Calculated properties

Formula & Symmetry & Case & Method & Remark & Valence band maximum below the vacuum level [eV] \\
\hline
rhombohedral GeSiCSn & R3m & (11-20) surface plane, thickness t = 3.7 Å & PBEsol & - & 4.95 \\
monoclinic BiSb3Se2Te4 & Cm & (010) surface plane, thickness t = 4.2 Å & PBE & - & 5.05 \\
monoclinic SnGeSb4Te8 & Cm & 2D sheet, 1-layer slab & rVV10 & doubtful & 4.71 \\
monoclinic Ge2SiC3 & Cm & (010) surface plane, thickness t = 9.6 Å & PBE & - & 4.62 \\
rhombohedral In2SeS & R3m & 2D sheet, 1-layer slab & RPBE+D3 & doubtful & 6.02 \\
monoclinic RbGeCl3 & P2_1/m & (100) surface plane, thickness t = 21.9 Å & SCAN & - & 6.07 \\
Bi2Sb2Se3Te3 & - & neutral Te vacancy (next to 3 Sb) in a sheet, 20-atom cell & LDA & doubtful & 5.14 \\
Cu2WS4 & - & 2D sheet & r2SCAN & - & 5.86 \\
orthorhombic BaCaZr2O6 & Imm2 & (100) surface plane, thickness t = 8.8 Å & AM05 & - & 5.66 \\
rhombohedral K2ClBr & R-3m & (11-20) surface plane, thickness t = 9.2 Å & PBE+D4 & - & 5.66 \\
LiNbO3-type LiTaO3 & - & (11-20) surface plane, thickness t = 10.3 Å & PBE & - & 6.94 \\
CuPt-ordered InGaP2 & R3m & (11-20) surface plane, thickness t = 4.0 Å & PBEsol+D3(BJ) & - & 5.54 \\
orthorhombic Ba2CdAs2 & Cmc2_1 & (100) surface plane, thickness t = 6.8 Å & r2SCAN & - & 3.43 \\
orthorhombic GeSiO4 & Pmn2_1 & (100) surface plane, thickness t = 4.2 Å & HSE06@PBE & - & 8.56 \\
rhombohedral PbMgSe2 & R-3m & (11-20) surface plane, thickness t = 8.1 Å & PBEsol & - & 5.06 \\
rhombohedral K2ClI & R-3m & (11-20) surface plane, thickness t = 4.5 Å & WC & - & 5.31 \\